Relaxed structures from a DFT study of the reaction NH3(g) + CH3* → NH2* + CH4(g) (exchange with a surface group; the molecule's H atom bonds to the surface group's C atom, and the rest of the molecule stays on the surface) at a surface Ga atom on otherwise clean In0.25Ga0.75N(10-10)

They can include metastable forms and reference structures, such as a clean host or a free molecule. Learned potentials proposed many of the starting structures, and made any amorphous part.

A slab (CGa37H23In11N49), relaxed in r2SCAN+rVV10 with the first 48 atoms held:
121
Lattice="13.0684 0 0 0 10.614 0 0 0 25" pbc="T T F"
H 0 4.736 6
H 3.267 10.043 6
H 3.267 4.795 6.17
H 6.534 4.795 6.17
H 9.801 4.795 6.17
H 0 10.102 6.17
H 6.534 10.102 6.17
H 9.801 10.102 6.17
H 0 2.332 6.699
H 3.267 2.332 6.699
H 6.534 2.332 6.699
H 9.801 2.332 6.699
H 0 7.639 6.699
H 3.267 7.639 6.699
H 6.534 7.639 6.699
H 9.801 7.639 6.699
Ga 0 0 7.654
In 3.267 0 7.654
Ga 6.534 0 7.654
Ga 9.801 0 7.654
N 0 2.003 7.654
N 3.267 2.003 7.654
N 6.534 2.003 7.654
N 9.801 2.003 7.654
In 0 5.307 7.654
Ga 3.267 5.307 7.654
Ga 6.534 5.307 7.654
Ga 9.801 5.307 7.654
N 0 7.31 7.654
N 3.267 7.31 7.654
N 6.534 7.31 7.654
N 9.801 7.31 7.654
Ga 1.634 2.654 8.597
In 4.901 2.654 8.597
Ga 8.168 2.654 8.597
In 11.435 2.654 8.597
N 1.634 4.656 8.597
N 4.901 4.656 8.597
N 8.168 4.656 8.597
N 11.435 4.656 8.597
Ga 1.634 7.96 8.597
Ga 4.901 7.96 8.597
Ga 8.168 7.96 8.597
Ga 11.435 7.96 8.597
N 1.634 9.963 8.597
N 4.901 9.963 8.597
N 8.168 9.963 8.597
N 11.435 9.963 8.597
Ga 8.175 0.004 10.446
N 1.527 1.908 10.379
N 11.548 7.207 10.378
N 1.651 7.273 10.418
N 8.048 7.361 10.424
Ga 1.596 10.554 10.44
N 8.194 2.005 10.466
Ga 11.486 5.222 10.476
Ga 1.604 5.265 10.464
N 4.877 7.481 10.472
Ga 4.919 10.525 10.481
Ga 11.445 10.579 10.477
N 5.012 1.848 10.571
N 11.452 1.915 10.605
In 8.202 5.23 10.596
In 4.872 5.349 10.566
Ga 0.033 7.928 11.29
Ga 3.218 8.021 11.318
N 13.066 9.884 11.344
Ga 0.018 2.629 11.371
Ga 9.834 2.599 11.395
N 0.023 4.598 11.372
In 9.831 7.973 11.397
Ga 6.518 8.063 11.354
N 3.231 9.979 11.398
N 6.57 9.976 11.36
N 9.794 10.093 11.412
In 3.248 2.567 11.498
Ga 6.552 2.565 11.458
N 6.495 4.475 11.545
N 9.979 4.564 11.523
N 3.115 4.694 11.501
N 0.047 1.908 13.238
N 0.035 7.198 13.199
N 3.202 7.23 13.221
Ga 0.001 10.553 13.238
N 9.835 1.947 13.306
Ga 0.037 5.193 13.325
N 6.445 7.345 13.252
N 6.536 2.146 13.395
Ga 3.089 5.246 13.353
N 9.952 7.125 13.432
Ga 3.204 10.565 13.377
Ga 9.864 10.6 13.366
In 6.526 0.009 13.485
N 3.256 1.891 13.512
In 6.545 5.207 13.543
Ga 9.949 5.175 13.462
Ga 11.501 2.735 13.832
Ga 1.605 8.086 13.813
Ga 4.791 8.087 13.823
Ga 11.539 8.065 13.87
Ga 8.243 2.776 13.974
N 11.488 9.875 14.032
N 1.57 9.884 14.104
Ga 1.605 2.692 14.165
N 11.554 4.516 14.173
N 1.577 4.556 14.198
In 8.229 8.061 14.214
N 4.731 9.841 14.231
N 4.663 4.572 14.308
N 8.37 4.57 14.339
Ga 4.851 2.592 14.416
N 8.343 10.079 14.378
H 4.536 4.858 15.279
H 1.472 0.641 15.581
N 1.499 1.624 15.921
C 5.022 2.051 16.306
H 4.717 1.009 16.427
H 2.341 1.737 16.478
H 0.695 1.8 16.515
H 6.058 2.13 16.646
H 4.422 2.688 16.964

A slab (CGa37H23In11N49), relaxed in r2SCAN+rVV10 with the first 48 atoms held:
121
Lattice="13.0684 0 0 0 10.614 0 0 0 25" pbc="T T F"
H 0 4.736 6
H 3.267 10.043 6
H 3.267 4.795 6.17
H 6.534 4.795 6.17
H 9.801 4.795 6.17
H 0 10.102 6.17
H 6.534 10.102 6.17
H 9.801 10.102 6.17
H 0 2.332 6.699
H 3.267 2.332 6.699
H 6.534 2.332 6.699
H 9.801 2.332 6.699
H 0 7.639 6.699
H 3.267 7.639 6.699
H 6.534 7.639 6.699
H 9.801 7.639 6.699
Ga 0 0 7.654
In 3.267 0 7.654
Ga 6.534 0 7.654
Ga 9.801 0 7.654
N 0 2.003 7.654
N 3.267 2.003 7.654
N 6.534 2.003 7.654
N 9.801 2.003 7.654
In 0 5.307 7.654
Ga 3.267 5.307 7.654
Ga 6.534 5.307 7.654
Ga 9.801 5.307 7.654
N 0 7.31 7.654
N 3.267 7.31 7.654
N 6.534 7.31 7.654
N 9.801 7.31 7.654
Ga 1.634 2.654 8.597
In 4.901 2.654 8.597
Ga 8.168 2.654 8.597
In 11.435 2.654 8.597
N 1.634 4.656 8.597
N 4.901 4.656 8.597
N 8.168 4.656 8.597
N 11.435 4.656 8.597
Ga 1.634 7.96 8.597
Ga 4.901 7.96 8.597
Ga 8.168 7.96 8.597
Ga 11.435 7.96 8.597
N 1.634 9.963 8.597
N 4.901 9.963 8.597
N 8.168 9.963 8.597
N 11.435 9.963 8.597
Ga 8.175 0.004 10.446
N 1.527 1.908 10.379
N 11.548 7.207 10.378
N 1.651 7.273 10.418
N 8.048 7.361 10.424
Ga 1.595 10.554 10.44
N 8.194 2.005 10.466
Ga 11.487 5.222 10.476
Ga 1.604 5.265 10.464
N 4.877 7.481 10.472
Ga 4.919 10.525 10.481
Ga 11.445 10.579 10.477
N 5.012 1.848 10.571
N 11.452 1.915 10.605
In 8.202 5.23 10.596
In 4.871 5.349 10.566
Ga 0.033 7.928 11.29
Ga 3.218 8.021 11.318
N 13.066 9.884 11.344
Ga 0.018 2.629 11.371
Ga 9.833 2.599 11.395
N 0.023 4.598 11.372
In 9.831 7.973 11.397
Ga 6.518 8.063 11.354
N 3.231 9.979 11.398
N 6.57 9.976 11.36
N 9.794 10.093 11.412
In 3.248 2.567 11.498
Ga 6.551 2.565 11.459
N 6.495 4.475 11.545
N 9.979 4.564 11.523
N 3.115 4.694 11.501
N 0.046 1.908 13.237
N 0.035 7.199 13.199
N 3.202 7.229 13.221
Ga 0 10.553 13.237
N 9.834 1.947 13.306
Ga 0.037 5.193 13.325
N 6.445 7.345 13.252
N 6.536 2.146 13.396
Ga 3.089 5.246 13.353
N 9.953 7.125 13.432
Ga 3.205 10.565 13.376
Ga 9.864 10.6 13.366
In 6.526 0.01 13.485
N 3.255 1.891 13.512
In 6.544 5.207 13.543
Ga 9.949 5.175 13.462
Ga 11.501 2.735 13.832
Ga 1.605 8.086 13.813
Ga 4.792 8.086 13.823
Ga 11.539 8.065 13.87
Ga 8.243 2.776 13.974
N 11.488 9.875 14.032
N 1.571 9.885 14.103
Ga 1.605 2.691 14.166
N 11.554 4.516 14.173
N 1.577 4.555 14.198
In 8.229 8.061 14.214
N 4.731 9.84 14.23
N 4.663 4.572 14.309
N 8.37 4.571 14.339
Ga 4.851 2.592 14.416
N 8.343 10.079 14.379
H 4.536 4.859 15.28
H 1.477 0.635 15.572
N 1.494 1.617 15.917
C 5.017 2.046 16.305
H 4.728 0.999 16.415
H 2.328 1.736 16.486
H 0.681 1.783 16.501
H 6.047 2.143 16.658
H 4.398 2.668 16.961

A slab (CGa37H23In11N49), relaxed in r2SCAN+rVV10 with the first 48 atoms held:
121
Lattice="13.0684 0 0 0 10.614 0 0 0 25" pbc="T T F"
H 0 4.736 6
H 3.267 10.043 6
H 3.267 4.795 6.17
H 6.534 4.795 6.17
H 9.801 4.795 6.17
H 0 10.102 6.17
H 6.534 10.102 6.17
H 9.801 10.102 6.17
H 0 2.332 6.699
H 3.267 2.332 6.699
H 6.534 2.332 6.699
H 9.801 2.332 6.699
H 0 7.639 6.699
H 3.267 7.639 6.699
H 6.534 7.639 6.699
H 9.801 7.639 6.699
Ga 0 0 7.654
In 3.267 0 7.654
Ga 6.534 0 7.654
Ga 9.801 0 7.654
N 0 2.003 7.654
N 3.267 2.003 7.654
N 6.534 2.003 7.654
N 9.801 2.003 7.654
In 0 5.307 7.654
Ga 3.267 5.307 7.654
Ga 6.534 5.307 7.654
Ga 9.801 5.307 7.654
N 0 7.31 7.654
N 3.267 7.31 7.654
N 6.534 7.31 7.654
N 9.801 7.31 7.654
Ga 1.634 2.654 8.597
In 4.901 2.654 8.597
Ga 8.168 2.654 8.597
In 11.435 2.654 8.597
N 1.634 4.656 8.597
N 4.901 4.656 8.597
N 8.168 4.656 8.597
N 11.435 4.656 8.597
Ga 1.634 7.96 8.597
Ga 4.901 7.96 8.597
Ga 8.168 7.96 8.597
Ga 11.435 7.96 8.597
N 1.634 9.963 8.597
N 4.901 9.963 8.597
N 8.168 9.963 8.597
N 11.435 9.963 8.597
Ga 8.176 0 10.444
N 1.529 1.909 10.384
N 11.537 7.214 10.381
N 1.651 7.274 10.419
N 8.047 7.362 10.421
Ga 1.595 10.549 10.446
N 8.198 2.005 10.465
Ga 11.48 5.233 10.473
Ga 1.605 5.267 10.464
N 4.882 7.486 10.474
Ga 4.924 10.514 10.483
Ga 11.443 10.572 10.479
N 5.024 1.842 10.57
N 11.451 1.912 10.607
In 8.204 5.239 10.589
In 4.873 5.357 10.562
Ga 0.026 7.935 11.287
Ga 3.221 8.031 11.317
N 13.063 9.89 11.346
Ga 0.007 2.631 11.354
Ga 9.833 2.595 11.399
N 0.017 4.597 11.37
In 9.813 7.978 11.426
Ga 6.529 8.059 11.377
N 3.237 9.989 11.398
N 6.574 9.974 11.355
N 9.792 10.098 11.408
In 3.269 2.552 11.482
Ga 6.562 2.561 11.457
N 6.499 4.473 11.537
N 9.974 4.561 11.524
N 3.119 4.681 11.499
N 0.028 7.195 13.189
N 3.214 7.227 13.214
N 0.042 1.907 13.256
N 9.841 1.95 13.311
Ga 0.008 5.214 13.313
Ga 3.114 5.264 13.341
N 6.472 7.357 13.266
Ga 0.006 10.539 13.266
N 6.537 2.145 13.389
Ga 9.945 5.187 13.441
N 9.934 7.131 13.436
Ga 3.198 10.551 13.413
Ga 9.847 10.591 13.366
N 3.248 1.888 13.54
In 6.545 5.219 13.517
In 6.553 10.608 13.479
Ga 1.606 8.07 13.799
Ga 4.809 8.085 13.814
Ga 11.495 2.742 13.856
Ga 11.526 8.06 13.857
Ga 1.616 2.757 13.968
Ga 8.242 2.757 13.98
N 11.479 9.868 14.019
N 1.573 9.856 14.068
N 11.543 4.528 14.183
N 1.574 4.574 14.164
N 4.748 9.839 14.218
N 4.669 4.573 14.307
Ga 4.868 2.591 14.435
N 8.366 4.559 14.369
In 8.232 8.043 14.392
N 8.351 10.086 14.394
H 4.534 4.859 15.277
H 8.337 5.746 15.756
N 8.259 6.697 16.211
C 5.095 2.068 16.311
H 5.221 0.987 16.384
H 5.97 2.555 16.752
H 7.451 6.721 16.824
H 9.081 6.855 16.785
H 4.218 2.347 16.901

A slab (Ga37H19In11N49), relaxed in r2SCAN+rVV10 with the first 48 atoms held:
116
Lattice="13.0684 0 0 0 10.614 0 0 0 25" pbc="T T F"
H 0 4.736 6
H 3.267 10.043 6
H 3.267 4.795 6.17
H 6.534 4.795 6.17
H 9.801 4.795 6.17
H 0 10.102 6.17
H 6.534 10.102 6.17
H 9.801 10.102 6.17
H 0 2.332 6.699
H 3.267 2.332 6.699
H 6.534 2.332 6.699
H 9.801 2.332 6.699
H 0 7.639 6.699
H 3.267 7.639 6.699
H 6.534 7.639 6.699
H 9.801 7.639 6.699
Ga 0 0 7.654
In 3.267 0 7.654
Ga 6.534 0 7.654
Ga 9.801 0 7.654
N 0 2.003 7.654
N 3.267 2.003 7.654
N 6.534 2.003 7.654
N 9.801 2.003 7.654
In 0 5.307 7.654
Ga 3.267 5.307 7.654
Ga 6.534 5.307 7.654
Ga 9.801 5.307 7.654
N 0 7.31 7.654
N 3.267 7.31 7.654
N 6.534 7.31 7.654
N 9.801 7.31 7.654
Ga 1.634 2.654 8.597
In 4.901 2.654 8.597
Ga 8.168 2.654 8.597
In 11.435 2.654 8.597
N 1.634 4.656 8.597
N 4.901 4.656 8.597
N 8.168 4.656 8.597
N 11.435 4.656 8.597
Ga 1.634 7.96 8.597
Ga 4.901 7.96 8.597
Ga 8.168 7.96 8.597
Ga 11.435 7.96 8.597
N 1.634 9.963 8.597
N 4.901 9.963 8.597
N 8.168 9.963 8.597
N 11.435 9.963 8.597
Ga 8.175 0.003 10.446
N 1.524 1.907 10.383
N 11.547 7.208 10.378
N 1.652 7.273 10.42
N 8.049 7.361 10.424
Ga 1.595 10.548 10.447
N 8.198 2.005 10.463
Ga 11.48 5.225 10.474
Ga 1.606 5.266 10.466
N 4.876 7.484 10.472
Ga 4.923 10.517 10.483
Ga 11.444 10.575 10.48
N 5.021 1.844 10.568
N 11.446 1.914 10.611
In 8.201 5.232 10.597
In 4.873 5.353 10.564
Ga 0.029 7.935 11.291
Ga 3.22 8.03 11.321
N 13.062 9.888 11.345
Ga 0.004 2.63 11.357
Ga 9.828 2.6 11.411
N 0.02 4.594 11.367
In 9.83 7.975 11.402
Ga 6.519 8.061 11.358
N 3.239 9.987 11.401
N 6.572 9.973 11.359
N 9.792 10.095 11.409
In 3.263 2.555 11.475
Ga 6.561 2.569 11.451
N 6.492 4.48 11.544
N 9.977 4.564 11.522
N 3.119 4.685 11.504
N 0.025 7.192 13.192
N 3.217 7.226 13.222
N 0.039 1.902 13.257
N 9.826 1.948 13.322
Ga 0.008 5.208 13.311
N 6.443 7.345 13.258
Ga 0.007 10.539 13.266
N 6.532 2.145 13.367
Ga 3.117 5.26 13.351
N 9.947 7.12 13.433
Ga 3.191 10.554 13.412
Ga 9.863 10.599 13.367
In 6.536 0.012 13.486
N 3.241 1.888 13.53
In 6.547 5.207 13.548
Ga 9.94 5.171 13.462
Ga 1.604 8.065 13.805
Ga 4.797 8.099 13.832
Ga 11.489 2.734 13.866
Ga 11.533 8.061 13.874
Ga 1.611 2.753 13.971
Ga 8.223 2.766 14.013
N 11.481 9.867 14.02
N 1.571 9.851 14.065
N 11.548 4.519 14.17
N 1.573 4.571 14.164
In 8.23 8.057 14.225
N 4.74 9.854 14.237
N 4.665 4.563 14.324
N 8.366 4.568 14.336
Ga 4.87 2.6 14.396
N 8.345 10.073 14.373
H 4.544 4.849 15.296
N 5.283 2.053 16.123
H 5.121 1.059 16.25
H 4.78 2.528 16.864
